| Crystal | System | Method | Remark | Initial-state In 1s binding-energy shift (relative to its element's mean in the defect-free film) [eV] | Initial-state In 1s binding-energy shift (relative to the same atom without the defect) [eV] |
|---|---|---|---|---|---|
| amorphous mixed oxide of indium, gallium and zinc in the atomic proportions 3:2:1 | In atom (bonded to 6 O; 3.66 Å from the defect) at an O vacancy holding one H (charge -1; as H on metal; the missing O was bonded to 1 In, 2 Ga and 1 Zn; nearest metals Ga at 1.8 Å, In at 1.9 Å, Ga at 2.3 Å, Zn at 2.3 Å and Ga at 3.5 Å) | r²SCAN | not checked against measurements; a learned potential made the glass; metals trap two of the electrons, and in HSE06 such forms are almost never as stable as charge +1; without the cell's charged background, about 0.2 eV higher per unit of positive charge; with the core hole its sign may differ | 0.53 | 0.02 |